Calculated properties

crystal; case; theory; remark; result
monoclinic-phase (001) HfO2 on top of a-SiO2; "Hf atom (bonded to 6 O at 1.95 to 2.32 Å; 3.4 Å from the defect's centre; 1.4 Å into the monoclinic HfO2 from the interface) at an O vacancy with added 2 H (charge +4; 0.1 Å into the amorphous SiO2 from the interface) in a stack"; r²SCAN ΔSCF on HSE06 geometries; "atoms' shifts narrowly missed their lab check; one small model of the interface; the passivant doesn't stay bonded at the defect; a final state kept from drawing electrons into an empty level; the frozen core made Hf's shifts 21% too large in test molecules"; core-level Hf 4f binding-energy shift (relative to the mean line inside the monoclinic HfO2 without the defect) 1.88 eV
HfSiO4 on (001)-oriented Si; "Hf atom (bonded to 4 O at 1.92 to 2.27 Å and 1 Si at 2.81 Å; 2.0 Å from the defect's centre; 1.6 Å into the amorphous HfSiO4 from the interface) at an O vacancy (charge 0; 2.8 Å into the amorphous HfSiO4 from the interface) in a stack"; PBEsol ΔSCF on HSE06 geometries; "atoms' shifts narrowly missed their lab check; one small model of the interface; includes a wider rearrangement of the stack; atoms move off their sites; without the defect, a final state kept from drawing electrons into an empty level; a final state kept from drawing electrons into an empty level; the frozen core made Hf's shifts 21% too large in test molecules"; "core-level Hf 4f binding-energy shift (relative to the same atom without the defect) -0.49 eV; initial-state part of the Hf 4f shift (relative to the same atom without the defect) -0.24 eV; final-state (screening) part of the Hf 4f shift (relative to the same atom without the defect) -0.25 eV"